Calculations on interstitial Ni in wurtzite GaN in P63mc (net spin 1 μB at charge +1 and 0 μB at charge 0) with DD-r2SCAN yield a ΔQ in the one-dimensional configuration coordinate diagram (+1/0) of 4.17 amu^½ Å and a largest single-atom relaxation between charge states +1 and 0 of 0.41 Å.

With HSE06, we obtain for a vacancy–Ge defect pair (VN–GeSi) in β-Si3N4 in P6_3/m (at the N site with 3 Si neighbors (average distance 1.74 Å), spin moment 0 μB in the +1 charge state and 1 μB in the 0 charge state, with the 0 charge state in a metastable structure) a ΔQ in the one-dimensional configuration coordinate diagram (+1/0) of 2.04 amu^½ Å and a largest single-atom relaxation between charge states +1 and 0 of 0.16 Å.

With HISS, we obtain for Fe in an interstitial position (Fe_i) in alpha-quartz SiO2 (net magnetization 3 μB (q = +1), 4 μB (q = 0), metastable geometry for q = 0) a ΔQ in the one-dimensional configuration coordinate diagram (+1/0) of 5.08 amu^½ Å and a largest single-atom relaxation between charge states +1 and 0 of 0.54 Å.

Calculations on a substitutional Pt impurity at the Hf site (PtHf) in HfZrO4 in Pc (net magnetization 0 μB (q = -2), 1 μB (q = -3), metastable geometry for q = -3) with r2SCAN (remark: one charge is never the lowest (negative U)) yield a ΔQ in the one-dimensional configuration coordinate diagram (-2/-3) of 2.35 amu^½ Å and a largest single-atom relaxation between charge states -2 and -3 of 0.26 Å.

Calculations on a substitutional S impurity at the O site (SO) in monoclinic HfO2 (at the O site with 3 Hf neighbors (average distance 2.08 Å), spin moment 0 μB in the +4 charge state and 1 μB in the +3 charge state, with the +3 charge state in a metastable structure) with DD-r2SCAN (remark: it has rearranged away from the named sites; the same atoms are lower as another defect; one charge is never the lowest (negative U)) yield a ΔQ in the one-dimensional configuration coordinate diagram (+4/+3) of 5.48 amu^½ Å and a largest single-atom relaxation between charge states +4 and +3 of 0.59 Å.

Calculations on a substitutional Sb impurity at the Al site (SbAl) in α-Al2O3 in R-3c (net magnetization 1 μB (q = -3), 0 μB (q = -4), metastable geometry for q = -3) with HSE06 (remark: one charge is never the lowest (negative U); an unsure charge correction) yield a ΔQ in the one-dimensional configuration coordinate diagram (-3/-4) of 3.85 amu^½ Å and a largest single-atom relaxation between charge states -3 and -4 of 0.35 Å.

Calculations on W in an interstitial position (W_i) in 4H-SiC (total magnetization (μB): 1 for q = +3, 0 for q = +2) with r2SCAN yield a ΔQ in the one-dimensional configuration coordinate diagram (+3/+2) of 1.66 amu^½ Å and a largest single-atom relaxation between charge states +3 and +2 of 0.10 Å.

Calculations on a vacancy of O next to a vacancy of O in β-Ga2O3 in C2/m (on the O site with 3 Ga neighbours at a mean 1.87 Å and the O site with 3 Ga neighbours at a mean 1.87 Å, net spin 1 μB at charge +1 and 0 μB at charge 0, in a metastable form at charge +1) with DD-r2SCAN (remark: one charge is never the lowest (negative U)) yield a ΔQ in the one-dimensional configuration coordinate diagram (+1/0) of 3.44 amu^½ Å and a largest single-atom relaxation between charge states +1 and 0 of 0.25 Å.

With DD-r2SCAN, we obtain for a substitutional Rh impurity at the Ga site (RhGa) in InGaZnO4 in P2/m (cation-ordered cell, M = 1 μB at charge +1, M = 2 μB at charge 0) a ΔQ in the one-dimensional configuration coordinate diagram (+1/0) of 2.78 amu^½ Å and a largest single-atom relaxation between charge states +1 and 0 of 0.27 Å.

Calculations on the H interstitial at the SiO2/Si0.75Ge0.25(110) interface (Si0.75Ge0.25 strained to Si) (5.2 Å inside a-SiO2 from interface 2, coordinated by 1 O (q = +1) or 1 Si (q = -1)) with HSE06 (remark: one site in one model; a metastable level; this method missed its lab check; includes rebonding) yield a ΔQ = (Σ mi ΔR_i²)^½ between charge states 0 and -1 of 8.0 amu^½ Å.

Calculations on interstitial H near the amorphous-SiO2-on-amorphous-InGaZnO4 interface (model 2) (site in a-InGaZnO4 at 0.1 Å from interface no. 1, bound to 1 O in the +1 state and to 1 In plus 1 Zn in the -1 state) with HSE06 (remark: one site in one model; one charge is only metastable; the glass itself may hold the carrier; this method missed its lab check; includes rebonding) yield a ΔQ = (Σ mi ΔR_i²)^½ between charge states +1 and -1 of 10.0 amu^½ Å.

With DD-r2SCAN, we obtain for a substitutional Pt dopant (PtSi) in diamond cubic Si in Fd-3m (total magnetization (μB): 1 for q = +1, 0 for q = 0) (remark: the spin is unsure) a ΔQ in the one-dimensional configuration coordinate diagram (+1/0) of 2.32 amu^½ Å and a largest single-atom relaxation between charge states +1 and 0 of 0.14 Å.

Calculations on a vacant La site (VLa) in hexagonal La2O3 (net magnetization 0 μB (q = -1), 1 μB (q = -2), metastable geometry for q = -2) with HISS (remark: one charge is never the lowest (negative U)) yield a ΔQ in the one-dimensional configuration coordinate diagram (-1/-2) of 4.88 amu^½ Å and a largest single-atom relaxation between charge states -1 and -2 of 0.86 Å.

With DD-r2SCAN, we obtain for a N-on-Al antisite (NAl) in wurtzite AlN in P6_3mc (total magnetization (μB): 1 for q = +1, 0 for q = 0) a ΔQ in the one-dimensional configuration coordinate diagram (+1/0) of 1.97 amu^½ Å and a largest single-atom relaxation between charge states +1 and 0 of 0.45 Å.

With HSE06, we obtain for interstitial O near the a-Al2O3/a-InGaZn4O7 interface (5.4 Å inside a-Al2O3 from interface 2, coordinated by 1 O (q = +2) or 4 Al (q = -2)) (remark: one site in one model; the glass itself may hold the carrier; the defect moves or rebonds away from this site; not converged with the cell's size; its depth differs with its charge; this method missed its lab check; includes rebonding) a ΔQ = (Σ mi ΔR_i²)^½ between charge states 0 and -2 of 21.8 amu^½ Å.

With r2SCAN, we obtain for Zn in an interstitial position (Zn_i) in diamond-cubic Ge in Fd-3m (total magnetization (μB): 0 for q = +2, 1 for q = +1) (remark: one charge would lose its carrier to a band) a ΔQ in the one-dimensional configuration coordinate diagram (+2/+1) of 0.54 amu^½ Å and a largest single-atom relaxation between charge states +2 and +1 of 0.01 Å.